Relaxed structures from a DFT study of the reaction O-H* + Zr(NMe2)4 → O-Zr(NMe2)3* + HNMe2 (first ligand exchange) on hydroxylated anatase TiO2(001), with 4.7 terminal OH per nm²

They can include metastable forms and reference structures, such as a clean host or a free molecule. Learned potentials proposed many of the starting structures, and made any amorphous part.

A slab (C8H36N4O78Ti36Zr), relaxed in r2SCAN+rVV10 with the first 63 atoms held:
163
Lattice="11.3252 0 0 0 11.3252 0 0 0 32.5" pbc="T T F"
H 8.209 0.358 6
H 1.219 0.565 6.51
H 5.074 3.08 6.616
O 7.602 0.597 6.709
H 11.316 2.146 6.725
O 0.296 0.587 6.818
O 3.492 0.589 6.821
H 3.692 1.567 6.768
H 7.426 2.144 6.76
O 11.254 3.138 6.787
O 4.137 3.077 6.883
O 7.269 3.125 6.881
O 0.017 5.879 7.621
O 3.733 5.895 7.627
O 7.56 5.909 7.598
O 11.28 9.149 7.622
O 3.805 9.166 7.598
O 7.571 9.197 7.658
Ti 11.31 4.165 8.206
Ti 3.755 10.856 8.22
Ti 7.536 10.867 8.233
Ti 3.772 4.221 8.28
Ti 7.527 4.213 8.252
Ti 11.322 10.812 8.269
Ti -0.001 7.499 8.414
Ti 3.772 7.538 8.405
Ti 7.549 7.511 8.417
O 5.666 11.151 8.643
O 1.909 3.917 8.657
O 9.411 4.004 8.693
O 9.453 11.131 8.65
O 5.644 4.198 8.778
O 5.663 7.532 8.775
O 9.434 7.519 8.785
O 1.884 7.566 8.78
O 1.871 10.9 8.752
O 3.765 3.738 10.233
O 7.541 3.722 10.218
O 11.323 3.737 10.187
O 7.551 11.246 10.197
O 11.315 11.25 10.237
O 3.781 11.277 10.204
O 3.774 7.502 10.328
O 7.546 7.479 10.333
O 11.324 7.494 10.337
Ti 1.874 3.714 10.639
Ti 9.431 3.734 10.633
Ti 5.655 11.305 10.639
Ti 9.438 11.298 10.65
Ti 5.659 3.75 10.664
Ti 1.887 7.501 10.727
Ti 5.658 7.518 10.728
Ti 9.437 7.509 10.728
Ti 1.89 11.271 10.658
O 1.876 1.839 11.058
O 5.665 1.846 11.06
O 9.434 1.844 11.06
O 1.883 5.615 11.093
O 5.657 5.631 11.125
O 9.435 5.617 11.103
O 1.894 9.389 11.119
O 5.66 9.404 11.093
O 9.427 9.398 11.096
O 1.869 11.292 12.649
O 5.622 11.283 12.586
O 9.465 11.298 12.634
O 1.871 3.722 12.669
O 5.668 3.725 12.697
O 9.428 3.729 12.682
O 1.889 7.499 12.697
O 5.657 7.525 12.697
O 9.433 7.517 12.683
Ti 1.867 9.406 13.044
Ti 5.648 9.411 13.027
Ti 9.451 9.42 13.03
Ti 5.625 1.826 13.054
Ti 1.865 1.852 13.103
Ti 9.455 1.872 13.088
Ti 1.875 5.592 13.131
Ti 5.654 5.594 13.124
Ti 9.466 5.612 13.125
O 3.765 9.438 13.432
O 11.319 9.392 13.442
O 7.544 9.465 13.419
O 7.542 1.797 13.464
O 3.755 1.865 13.511
O 11.313 1.84 13.56
O 0.003 5.589 13.555
O 3.782 5.611 13.563
O 7.546 5.632 13.558
O 5.645 1.318 14.915
O 1.879 9.438 14.994
O 9.426 9.415 14.981
O 5.658 9.462 14.982
O 1.899 1.629 15.065
O 9.39 1.692 15.071
O 1.914 5.84 15.099
O 5.674 5.852 15.095
O 9.417 5.957 15.055
Ti 3.762 9.45 15.345
Ti 7.545 9.46 15.324
Ti 7.527 1.398 15.373
Ti 11.318 9.425 15.389
Ti 3.777 1.407 15.475
Ti 3.769 6.084 15.544
Ti 7.559 6.115 15.493
Ti 11.319 1.455 15.557
Ti 0.005 6.088 15.601
O 3.786 7.782 16.099
O 7.52 7.791 16.113
O 7.584 11.079 16.146
O -0.001 7.841 16.237
O 3.74 11.06 16.182
O 11.288 11.077 16.173
O 7.046 2.729 16.569
H 6.077 2.715 16.738
O 4.146 2.575 16.78
O 11.318 2.539 16.933
H 3.942 3.547 16.933
H 7.452 4.113 16.857
O 11.21 5.061 16.933
H 11.303 3.56 16.968
O 3.901 5.105 17.085
O 7.617 5.105 17.074
H 4.589 5.335 17.786
H 6.069 7.613 18.027
H 9.912 5.676 18.131
H 8.634 7.699 18.111
H 8.673 1.723 18.34
H 4.374 7.565 18.494
H 10.293 7.96 18.657
H 9.444 3.223 18.803
C 5.39 7.346 18.841
H 6.332 1.335 18.881
C 9.346 7.476 18.907
N 9.521 6.015 19.027
C 8.735 2.459 19.151
N 5.534 5.937 19.194
Zr 7.434 5.033 19.34
N 7.436 3.032 19.446
C 6.424 2.04 19.718
H 0.185 6.122 19.737
H 5.588 8.007 19.699
H 5.449 2.508 19.864
H 3.55 5.618 19.856
H 8.98 7.874 19.855
H 9.18 1.967 20.028
C 10.547 5.702 20.039
H 10.657 4.622 20.136
C 4.58 5.567 20.234
H 6.665 1.459 20.62
H 4.754 4.543 20.575
H 10.244 6.114 21
H 4.657 6.226 21.11
H 7.058 7.41 21.206
N 7.654 5.397 21.376
C 7.458 6.711 21.947
H 8.266 3.48 21.961
H 8.394 7.143 22.341
C 8.134 4.476 22.384
H 9.098 4.797 22.812
H 6.747 6.685 22.787
H 7.427 4.4 23.224

A slab (C8H36N4O78Ti36Zr), relaxed in r2SCAN+rVV10 with the first 63 atoms held:
163
Lattice="11.3252 0 0 0 11.3252 0 0 0 32.5" pbc="T T F"
H 8.209 0.358 6
H 1.219 0.565 6.51
H 5.074 3.08 6.616
O 7.602 0.597 6.709
H 11.316 2.146 6.725
O 0.296 0.587 6.818
O 3.492 0.589 6.821
H 3.692 1.567 6.768
H 7.426 2.144 6.76
O 11.254 3.138 6.787
O 4.137 3.077 6.883
O 7.269 3.125 6.881
O 0.017 5.879 7.621
O 3.733 5.895 7.627
O 7.56 5.909 7.598
O 11.28 9.149 7.622
O 3.805 9.166 7.598
O 7.571 9.197 7.658
Ti 11.31 4.165 8.206
Ti 3.755 10.856 8.22
Ti 7.536 10.867 8.233
Ti 3.772 4.221 8.28
Ti 7.527 4.213 8.252
Ti 11.322 10.812 8.269
Ti -0.001 7.499 8.414
Ti 3.772 7.538 8.405
Ti 7.549 7.511 8.417
O 5.666 11.151 8.643
O 1.909 3.917 8.657
O 9.411 4.004 8.693
O 9.453 11.131 8.65
O 5.644 4.198 8.778
O 5.663 7.532 8.775
O 9.434 7.519 8.785
O 1.884 7.566 8.78
O 1.871 10.9 8.752
O 3.765 3.738 10.233
O 7.541 3.722 10.218
O 11.323 3.737 10.187
O 7.551 11.246 10.197
O 11.315 11.25 10.237
O 3.781 11.277 10.204
O 3.774 7.502 10.328
O 7.546 7.479 10.333
O 11.324 7.494 10.337
Ti 1.874 3.714 10.639
Ti 9.431 3.734 10.633
Ti 5.655 11.305 10.639
Ti 9.438 11.298 10.65
Ti 5.659 3.75 10.664
Ti 1.887 7.501 10.727
Ti 5.658 7.518 10.728
Ti 9.437 7.509 10.728
Ti 1.89 11.271 10.658
O 1.876 1.839 11.058
O 5.665 1.846 11.06
O 9.434 1.844 11.06
O 1.883 5.615 11.093
O 5.657 5.631 11.125
O 9.435 5.617 11.103
O 1.894 9.389 11.119
O 5.66 9.404 11.093
O 9.427 9.398 11.096
O 1.917 11.29 12.644
O 5.632 11.285 12.608
O 9.429 11.297 12.633
O 1.861 3.716 12.672
O 5.68 3.724 12.696
O 9.43 3.722 12.679
O 1.88 7.504 12.69
O 5.654 7.519 12.691
O 9.447 7.517 12.681
Ti 1.904 9.407 13.041
Ti 5.645 9.41 13.031
Ti 9.436 9.416 13.024
Ti 5.644 1.839 13.071
Ti 1.903 1.85 13.096
Ti 9.429 1.866 13.084
Ti 1.89 5.597 13.126
Ti 5.642 5.601 13.137
Ti 9.442 5.605 13.111
O 0.003 9.435 13.419
O 7.544 9.407 13.421
O 7.547 1.796 13.497
O 11.314 1.8 13.538
O 3.775 1.859 13.527
O 3.775 9.378 13.451
O 3.767 5.564 13.558
O 7.555 5.61 13.564
O 11.315 5.582 13.55
O 5.671 1.454 14.982
O 9.447 5.984 15.042
O 9.438 9.446 14.973
O 1.883 9.491 14.994
O 5.666 9.474 14.989
O 1.901 1.625 15.05
O 9.396 1.722 15.082
O 5.676 5.933 15.075
O 1.852 5.956 15.057
Ti 7.543 9.433 15.334
Ti 0.001 9.487 15.329
Ti 7.541 1.397 15.448
Ti 3.775 9.433 15.393
Ti 3.787 1.42 15.522
Ti 0.007 1.472 15.484
Ti 7.553 6.125 15.509
Ti 11.314 6.147 15.518
Ti 3.768 6.095 15.572
O 0.026 7.848 16.13
O 7.601 11.073 16.148
O 3.759 7.848 16.229
O 7.56 7.82 16.166
O 3.765 11.071 16.21
O 11.286 11.118 16.16
O 0.034 2.634 16.833
H 0.086 3.628 16.819
O 4.023 2.546 16.874
O 7.183 2.554 16.875
H 3.875 3.563 16.897
H 7.475 4.098 16.901
O 3.684 5.035 16.891
O 7.668 5.077 16.958
H 6.224 2.558 17.061
O 11.253 5.191 17.05
H 9.565 9.198 17.907
H 9.426 3.547 18.002
H 2.192 5.356 18.021
H 1.428 7.574 18.025
H 7.874 7.434 18.525
H 11.217 9.035 18.517
H 3.06 7.458 18.659
C 10.172 8.843 18.75
N 1.867 5.717 18.932
C 2.022 7.185 18.858
N 9.582 3.704 19
Zr 10.878 5.669 19.04
N 9.937 7.442 19.007
H 10.052 1.635 19.084
H 0.124 2.691 19.181
H 7.573 4.322 19.172
C 8.549 7.18 19.348
C 10.412 2.58 19.496
H 7.861 2.64 19.628
H 3.824 5.405 19.633
H 8.394 6.115 19.565
H 9.899 9.445 19.629
C 8.267 3.654 19.674
H 1.696 7.633 19.802
H 2.707 4.067 19.928
C 2.8 5.152 19.918
H 8.248 7.728 20.253
H 10.344 2.559 20.581
H 8.397 3.95 20.716
H 2.576 5.549 20.906
N 11.054 5.448 21.127
H 0.859 3.668 21.274
H 10.061 7.269 21.524
C 0.354 4.398 21.905
C 10.506 6.429 22.054
H 10.943 3.857 22.521
H 1.101 4.805 22.603
H 9.738 5.983 22.705
H 11.29 6.825 22.717

A slab (C8H36N4O78Ti36Zr), relaxed in r2SCAN+rVV10 with the first 63 atoms held:
163
Lattice="11.3252 0 0 0 11.3252 0 0 0 32.5" pbc="T T F"
H 8.209 0.358 6
H 1.219 0.565 6.51
H 5.074 3.08 6.616
O 7.602 0.597 6.709
H 11.316 2.146 6.725
O 0.296 0.587 6.818
O 3.492 0.589 6.821
H 3.692 1.567 6.768
H 7.426 2.144 6.76
O 11.254 3.138 6.787
O 4.137 3.077 6.883
O 7.269 3.125 6.881
O 0.017 5.879 7.621
O 3.733 5.895 7.627
O 7.56 5.909 7.598
O 11.28 9.149 7.622
O 3.805 9.166 7.598
O 7.571 9.197 7.658
Ti 11.31 4.165 8.206
Ti 3.755 10.856 8.22
Ti 7.536 10.867 8.233
Ti 3.772 4.221 8.28
Ti 7.527 4.213 8.252
Ti 11.322 10.812 8.269
Ti -0.001 7.499 8.414
Ti 3.772 7.538 8.405
Ti 7.549 7.511 8.417
O 5.666 11.151 8.643
O 1.909 3.917 8.657
O 9.411 4.004 8.693
O 9.453 11.131 8.65
O 5.644 4.198 8.778
O 5.663 7.532 8.775
O 9.434 7.519 8.785
O 1.884 7.566 8.78
O 1.871 10.9 8.752
O 3.765 3.738 10.233
O 7.541 3.722 10.218
O 11.323 3.737 10.187
O 7.551 11.246 10.197
O 11.315 11.25 10.237
O 3.781 11.277 10.204
O 3.774 7.502 10.328
O 7.546 7.479 10.333
O 11.324 7.494 10.337
Ti 1.874 3.714 10.639
Ti 9.431 3.734 10.633
Ti 5.655 11.305 10.639
Ti 9.438 11.298 10.65
Ti 5.659 3.75 10.664
Ti 1.887 7.501 10.727
Ti 5.658 7.518 10.728
Ti 9.437 7.509 10.728
Ti 1.89 11.271 10.658
O 1.876 1.839 11.058
O 5.665 1.846 11.06
O 9.434 1.844 11.06
O 1.883 5.615 11.093
O 5.657 5.631 11.125
O 9.435 5.617 11.103
O 1.894 9.389 11.119
O 5.66 9.404 11.093
O 9.427 9.398 11.096
O 1.917 11.29 12.644
O 5.631 11.285 12.609
O 9.428 11.297 12.632
O 1.861 3.716 12.672
O 5.68 3.724 12.696
O 9.43 3.722 12.679
O 1.88 7.504 12.69
O 5.653 7.519 12.691
O 9.447 7.517 12.681
Ti 1.903 9.407 13.041
Ti 5.644 9.41 13.03
Ti 9.436 9.415 13.024
Ti 5.643 1.84 13.071
Ti 1.902 1.85 13.097
Ti 9.427 1.865 13.084
Ti 1.889 5.597 13.126
Ti 5.641 5.601 13.138
Ti 9.442 5.604 13.112
O 0.002 9.437 13.419
O 7.543 9.406 13.42
O 7.546 1.796 13.497
O 11.313 1.8 13.537
O 3.775 1.859 13.528
O 3.774 9.379 13.451
O 3.767 5.563 13.559
O 7.555 5.61 13.565
O 11.316 5.58 13.551
O 5.671 1.458 14.985
O 1.899 1.625 15.05
O 9.448 5.98 15.044
O 9.437 9.447 14.972
O 1.882 9.492 14.994
O 5.665 9.474 14.988
O 9.395 1.718 15.08
O 5.675 5.931 15.077
O 1.852 5.961 15.056
Ti 7.542 9.431 15.332
Ti 0 9.489 15.329
Ti 7.54 1.395 15.449
Ti 3.774 9.434 15.393
Ti 3.787 1.422 15.524
Ti 0.005 1.473 15.483
Ti 7.553 6.122 15.51
Ti 11.315 6.149 15.518
Ti 3.768 6.096 15.573
O 0.023 7.85 16.13
O 7.599 11.071 16.148
O 3.76 7.849 16.229
O 7.56 7.818 16.165
O 3.765 11.073 16.212
O 11.286 11.12 16.16
O 0.029 2.639 16.828
H 0.091 3.631 16.819
O 4.016 2.55 16.874
O 7.191 2.55 16.88
H 3.869 3.567 16.899
H 7.483 4.096 16.905
O 3.679 5.04 16.894
O 7.667 5.076 16.961
H 6.234 2.556 17.069
O 11.262 5.197 17.055
H 9.53 9.201 17.892
H 9.465 3.548 18.012
H 2.205 5.408 18.021
H 1.422 7.621 18.018
H 7.859 7.419 18.516
H 11.182 9.062 18.508
H 3.051 7.524 18.663
C 10.138 8.856 18.737
N 1.875 5.771 18.931
C 2.014 7.24 18.856
N 9.617 3.715 19.009
Zr 10.887 5.694 19.04
N 9.922 7.454 18.997
H 10.143 1.659 19.103
H 0.185 2.753 19.194
H 7.595 4.289 19.178
C 8.538 7.171 19.338
C 10.476 2.616 19.51
H 7.923 2.617 19.649
H 3.834 5.476 19.634
H 8.397 6.103 19.55
H 9.855 9.457 19.614
C 8.305 3.64 19.685
H 1.678 7.686 19.796
H 2.728 4.13 19.933
C 2.811 5.217 19.919
H 8.23 7.712 20.245
H 10.411 2.599 20.595
H 8.431 3.949 20.724
H 2.584 5.615 20.906
N 11.065 5.489 21.129
H 0.896 3.727 21.298
H 10.049 7.301 21.508
C 0.376 4.455 21.919
C 10.502 6.471 22.046
H 10.97 3.909 22.537
H 1.113 4.88 22.617
H 9.737 6.021 22.698
H 11.279 6.881 22.709

A slab (C6H29N3O78Ti36Zr), relaxed in r2SCAN+rVV10 with the first 63 atoms held:
153
Lattice="11.3252 0 0 0 11.3252 0 0 0 32.5" pbc="T T F"
H 8.209 0.358 6
H 1.219 0.565 6.51
H 5.074 3.08 6.616
O 7.602 0.597 6.709
H 11.316 2.146 6.725
O 0.296 0.587 6.818
O 3.492 0.589 6.821
H 3.692 1.567 6.768
H 7.426 2.144 6.76
O 11.254 3.138 6.787
O 4.137 3.077 6.883
O 7.269 3.125 6.881
O 0.017 5.879 7.621
O 3.733 5.895 7.627
O 7.56 5.909 7.598
O 11.28 9.149 7.622
O 3.805 9.166 7.598
O 7.571 9.197 7.658
Ti 11.31 4.165 8.206
Ti 3.755 10.856 8.22
Ti 7.536 10.867 8.233
Ti 3.772 4.221 8.28
Ti 7.527 4.213 8.252
Ti 11.322 10.812 8.269
Ti -0.001 7.499 8.414
Ti 3.772 7.538 8.405
Ti 7.549 7.511 8.417
O 5.666 11.151 8.643
O 1.909 3.917 8.657
O 9.411 4.004 8.693
O 9.453 11.131 8.65
O 5.644 4.198 8.778
O 5.663 7.532 8.775
O 9.434 7.519 8.785
O 1.884 7.566 8.78
O 1.871 10.9 8.752
O 3.765 3.738 10.233
O 7.541 3.722 10.218
O 11.323 3.737 10.187
O 7.551 11.246 10.197
O 11.315 11.25 10.237
O 3.781 11.277 10.204
O 3.774 7.502 10.328
O 7.546 7.479 10.333
O 11.324 7.494 10.337
Ti 1.874 3.714 10.639
Ti 9.431 3.734 10.633
Ti 5.655 11.305 10.639
Ti 9.438 11.298 10.65
Ti 5.659 3.75 10.664
Ti 1.887 7.501 10.727
Ti 5.658 7.518 10.728
Ti 9.437 7.509 10.728
Ti 1.89 11.271 10.658
O 1.876 1.839 11.058
O 5.665 1.846 11.06
O 9.434 1.844 11.06
O 1.883 5.615 11.093
O 5.657 5.631 11.125
O 9.435 5.617 11.103
O 1.894 9.389 11.119
O 5.66 9.404 11.093
O 9.427 9.398 11.096
O 1.889 11.293 12.647
O 5.649 11.287 12.606
O 9.426 11.295 12.628
O 1.877 3.726 12.675
O 5.673 3.73 12.692
O 9.419 3.729 12.679
O 1.883 7.512 12.679
O 5.657 7.518 12.697
O 9.445 7.51 12.692
Ti 1.878 9.411 13.04
Ti 5.659 9.412 13.029
Ti 9.437 9.413 13.03
Ti 1.864 1.849 13.109
Ti 5.653 1.835 13.076
Ti 9.433 1.854 13.096
Ti 1.893 5.601 13.099
Ti 5.675 5.594 13.126
Ti 9.435 5.59 13.12
O 3.77 9.435 13.435
O 7.545 9.421 13.423
O 11.322 9.459 13.433
O 7.534 1.832 13.507
O 3.769 1.858 13.529
O 11.306 1.86 13.534
O 3.784 5.621 13.538
O 11.324 5.624 13.543
O 7.556 5.643 13.581
O 5.657 1.412 14.98
O 1.896 1.572 15.047
O 1.889 5.954 15.017
O 1.883 9.373 14.997
O 5.659 9.41 14.981
O 9.432 9.394 14.977
O 9.382 1.572 15.051
O 5.654 5.774 15.114
O 9.467 5.777 15.101
Ti 3.771 9.409 15.349
Ti 7.547 9.374 15.343
Ti 11.319 9.427 15.361
Ti 7.533 1.341 15.461
Ti 3.772 1.377 15.478
Ti 11.303 1.416 15.535
Ti 0.007 6.067 15.503
Ti 3.788 6.077 15.504
Ti 7.563 6.029 15.576
O 7.552 7.74 16.141
O 11.296 7.737 16.11
O 3.805 7.756 16.132
O 3.747 11.029 16.172
O 7.555 11.006 16.151
O 11.317 11.009 16.206
O 11.272 2.563 16.79
H 3.872 3.483 16.849
O 3.986 2.498 16.875
O 7.215 2.488 16.875
H 0.06 3.953 16.851
O 0.29 4.977 16.994
O 7.61 5.045 17.043
O 3.497 5.059 16.973
H 6.27 2.504 17.104
H 7.571 4.052 17.058
H 1.853 8.964 18.176
H 0.692 2.816 18.313
Zr 2.073 5.234 18.394
H 10.885 8.174 18.593
H 3.209 7.944 18.683
N 1.317 7.048 18.88
C 2.175 8.213 18.913
H 4.687 3.843 19.012
H 10.619 6.496 19.049
H 2.82 2.058 19.115
N 1.101 3.271 19.151
C 11.269 7.358 19.216
H 10.56 4.193 19.455
C 2.003 2.302 19.795
C 4.609 4.408 19.943
H 2.163 8.694 19.902
H 1.46 1.384 20.042
C 11.301 3.636 20.029
H 5.495 5.055 20.009
N 3.388 5.195 19.985
H 11.176 7.664 20.269
H 10.819 2.743 20.439
H 2.413 2.737 20.705
H 4.662 3.69 20.775
H 0.335 4.249 20.86
C 3.278 5.891 21.249
H 2.383 6.515 21.266
H 4.152 6.535 21.426
H 3.225 5.19 22.096

A slab (C6H29N3O78Ti36Zr), relaxed in r2SCAN+rVV10 with the first 63 atoms held:
153
Lattice="11.3252 0 0 0 11.3252 0 0 0 32.5" pbc="T T F"
H 8.209 0.358 6
H 1.219 0.565 6.51
H 5.074 3.08 6.616
O 7.602 0.597 6.709
H 11.316 2.146 6.725
O 0.296 0.587 6.818
O 3.492 0.589 6.821
H 3.692 1.567 6.768
H 7.426 2.144 6.76
O 11.254 3.138 6.787
O 4.137 3.077 6.883
O 7.269 3.125 6.881
O 0.017 5.879 7.621
O 3.733 5.895 7.627
O 7.56 5.909 7.598
O 11.28 9.149 7.622
O 3.805 9.166 7.598
O 7.571 9.197 7.658
Ti 11.31 4.165 8.206
Ti 3.755 10.856 8.22
Ti 7.536 10.867 8.233
Ti 3.772 4.221 8.28
Ti 7.527 4.213 8.252
Ti 11.322 10.812 8.269
Ti -0.001 7.499 8.414
Ti 3.772 7.538 8.405
Ti 7.549 7.511 8.417
O 5.666 11.151 8.643
O 1.909 3.917 8.657
O 9.411 4.004 8.693
O 9.453 11.131 8.65
O 5.644 4.198 8.778
O 5.663 7.532 8.775
O 9.434 7.519 8.785
O 1.884 7.566 8.78
O 1.871 10.9 8.752
O 3.765 3.738 10.233
O 7.541 3.722 10.218
O 11.323 3.737 10.187
O 7.551 11.246 10.197
O 11.315 11.25 10.237
O 3.781 11.277 10.204
O 3.774 7.502 10.328
O 7.546 7.479 10.333
O 11.324 7.494 10.337
Ti 1.874 3.714 10.639
Ti 9.431 3.734 10.633
Ti 5.655 11.305 10.639
Ti 9.438 11.298 10.65
Ti 5.659 3.75 10.664
Ti 1.887 7.501 10.727
Ti 5.658 7.518 10.728
Ti 9.437 7.509 10.728
Ti 1.89 11.271 10.658
O 1.876 1.839 11.058
O 5.665 1.846 11.06
O 9.434 1.844 11.06
O 1.883 5.615 11.093
O 5.657 5.631 11.125
O 9.435 5.617 11.103
O 1.894 9.389 11.119
O 5.66 9.404 11.093
O 9.427 9.398 11.096
O 1.905 11.274 12.618
O 5.661 11.3 12.629
O 9.417 11.299 12.636
O 1.883 3.718 12.671
O 5.652 3.732 12.693
O 9.436 3.73 12.681
O 1.877 7.496 12.704
O 5.665 7.521 12.695
O 9.44 7.521 12.669
Ti 1.891 9.394 13.04
Ti 5.669 9.42 13.033
Ti 9.428 9.421 13.03
Ti 1.894 1.819 13.07
Ti 5.656 1.853 13.108
Ti 9.42 1.87 13.096
Ti 1.88 5.571 13.118
Ti 5.671 5.603 13.129
Ti 9.425 5.614 13.105
O 3.777 9.427 13.433
O 7.55 9.423 13.434
O 11.324 9.443 13.428
O 11.317 1.82 13.492
O 3.77 1.854 13.519
O 7.544 5.599 13.54
O 7.546 1.836 13.553
O 0.008 5.603 13.559
O 3.764 5.643 13.567
O 1.875 1.385 14.953
O 9.443 6.05 14.991
O 1.889 9.439 14.991
O 5.664 9.425 14.983
O 9.437 9.388 14.981
O 5.636 1.61 15.054
O 9.46 1.691 15.073
O 1.878 5.72 15.137
O 5.66 5.84 15.105
Ti 3.779 9.423 15.348
Ti 11.322 9.424 15.34
Ti 11.324 1.397 15.436
Ti 7.551 9.431 15.368
Ti 3.751 1.393 15.493
Ti 7.537 1.446 15.534
Ti 3.762 6.061 15.522
Ti 7.559 6.109 15.534
Ti 11.304 6.075 15.518
O 3.763 7.74 16.099
O 0.06 7.757 16.094
O 11.28 11.061 16.135
O 7.525 7.804 16.181
O 3.795 11.033 16.167
O 7.569 11.069 16.152
O 0.382 2.636 16.747
O 3.458 2.505 16.844
O 7.51 2.534 16.917
H 7.622 3.525 16.92
O 7.863 5.094 16.935
H 1.329 2.65 16.987
H 3.644 3.483 16.971
H 11.168 4.094 16.988
O 10.943 5.073 17.022
O 3.847 5.015 17.052
H 4.545 5.203 17.695
H 9.927 9.128 18.022
Zr 9.161 5.488 18.597
H 0.746 7.989 18.575
H 8.414 8.396 18.592
H 6.251 4.398 18.746
C 9.473 8.528 18.828
N 10.132 7.25 18.978
H 0.651 4.229 19.292
C 0.203 7.401 19.329
H 0.253 2.51 19.4
H 5.371 5.83 19.367
H 0.694 6.428 19.405
N 9.922 3.814 19.499
H 9.269 1.812 19.622
C 6.199 5.121 19.566
N 7.449 5.82 19.729
H 9.542 9.128 19.747
H 7.999 3.02 19.821
C 11.31 3.508 19.772
C 9.044 2.8 20.048
H 0.317 7.911 20.295
H 5.909 4.567 20.472
H 6.584 7.513 20.667
C 7.363 6.752 20.836
H 0.195 3.526 20.852
H 8.313 7.265 20.985
H 9.143 2.726 21.141
H 7.109 6.236 21.774

A slab (C6H29N3O78Ti36Zr), relaxed in r2SCAN+rVV10 with the first 63 atoms held:
153
Lattice="11.3252 0 0 0 11.3252 0 0 0 32.5" pbc="T T F"
H 8.209 0.358 6
H 1.219 0.565 6.51
H 5.074 3.08 6.616
O 7.602 0.597 6.709
H 11.316 2.146 6.725
O 0.296 0.587 6.818
O 3.492 0.589 6.821
H 3.692 1.567 6.768
H 7.426 2.144 6.76
O 11.254 3.138 6.788
O 4.137 3.077 6.883
O 7.269 3.125 6.881
O 0.017 5.879 7.621
O 3.733 5.895 7.627
O 7.56 5.909 7.598
O 11.28 9.149 7.622
O 3.805 9.166 7.598
O 7.571 9.197 7.658
Ti 11.31 4.165 8.206
Ti 3.755 10.856 8.22
Ti 7.536 10.867 8.233
Ti 3.772 4.221 8.28
Ti 7.527 4.213 8.252
Ti 11.322 10.812 8.269
Ti -0.001 7.499 8.414
Ti 3.772 7.538 8.405
Ti 7.549 7.511 8.417
O 9.453 11.131 8.65
O 5.666 11.151 8.643
O 1.91 3.917 8.657
O 9.411 4.004 8.693
O 5.644 4.198 8.778
O 5.663 7.532 8.775
O 9.434 7.519 8.785
O 1.884 7.566 8.78
O 1.871 10.9 8.752
O 3.765 3.738 10.233
O 7.541 3.722 10.218
O 11.323 3.737 10.187
O 7.551 11.246 10.197
O 11.315 11.25 10.237
O 3.781 11.277 10.204
O 3.774 7.502 10.328
O 7.546 7.479 10.333
O 11.324 7.494 10.337
Ti 1.874 3.714 10.639
Ti 9.431 3.734 10.633
Ti 5.655 11.305 10.639
Ti 9.438 11.298 10.65
Ti 5.659 3.75 10.664
Ti 1.887 7.501 10.727
Ti 5.658 7.518 10.728
Ti 9.437 7.51 10.728
Ti 1.89 11.271 10.658
O 1.876 1.839 11.058
O 5.665 1.846 11.06
O 9.434 1.844 11.06
O 1.883 5.615 11.093
O 5.657 5.632 11.125
O 9.435 5.617 11.103
O 1.894 9.389 11.119
O 5.66 9.404 11.093
O 9.427 9.398 11.096
O 5.638 11.291 12.63
O 9.468 11.304 12.62
O 1.907 3.736 12.672
O 5.58 3.735 12.671
O 9.459 3.725 12.656
O 1.898 7.502 12.663
O 5.683 7.508 12.704
O 9.38 7.5 12.705
O 1.878 11.272 12.662
Ti 1.898 9.41 13.041
Ti 9.366 9.426 13.033
Ti 5.575 1.847 13.062
Ti 1.888 1.864 13.089
Ti 9.527 1.86 13.074
Ti 1.838 5.627 13.089
Ti 5.669 5.599 13.112
Ti 9.417 5.594 13.109
Ti 5.721 9.415 13.056
O 7.548 1.847 13.43
O 11.319 9.338 13.397
O 7.545 9.475 13.407
O 0.029 1.822 13.475
O 3.748 1.757 13.48
O 7.518 5.516 13.541
O 11.31 5.605 13.494
O 3.789 9.385 13.456
O 3.747 5.667 13.57
O 5.612 1.8 14.997
O 9.477 1.782 15.045
O 1.878 9.249 15.017
O 5.709 9.395 15.035
O 9.415 9.646 14.959
O 1.915 1.746 15.067
O 9.458 5.668 15.095
O 1.812 6.061 15.065
O 5.619 5.707 15.168
Ti 7.532 1.757 15.273
Ti 3.81 9.348 15.34
Ti 11.321 9.395 15.262
Ti 3.772 1.397 15.535
Ti 3.735 6.049 15.471
Ti 7.596 9.575 15.509
Ti 0.031 1.563 15.555
Ti 7.484 5.772 15.576
Ti 11.302 5.772 15.554
O 7.716 7.586 15.717
O 0.229 3.899 15.835
O 7.45 0.061 15.879
O 0.09 11.126 15.882
O 7.499 3.534 16.035
O 10.898 7.794 16.097
O 3.75 11.009 16.078
O 3.842 7.707 16.173
H 2.504 4.4 16.659
H 0.191 3.66 16.775
O 3.4 4.758 16.755
H 7.86 3.713 16.915
O 3.879 2.242 17.095
H 3.953 3.223 17.139
O 8.01 5.696 17.346
O 0.002 1.935 17.382
Zr 9.199 7.279 17.429
N 8.214 9.379 17.495
H 9.87 10.678 17.563
N 11.069 5.859 17.651
H 1.228 7.389 17.697
H 6.376 8.348 17.81
H 0.207 1.195 17.96
H 8.354 0.084 18.074
H 9.906 4.144 18.064
H 6.295 10.107 18.066
C 8.943 10.486 18.105
C 6.925 9.215 18.192
H 1.763 5.828 18.323
C 0.912 6.517 18.267
C 10.722 4.718 18.498
H 0.254 4.05 18.65
H 9.169 10.266 19.152
H 0.68 6.823 19.292
H 7.089 9.066 19.264
H 10.401 5.072 19.484
N 9.158 7.37 19.499
H 7.524 6.068 19.706
H 10.78 8.703 19.72
C 8.191 6.669 20.322
C 10.052 8.152 20.323
H 7.582 7.368 20.916
H 9.507 8.887 20.937
H 8.692 6 21.039
H 10.618 7.516 21.023
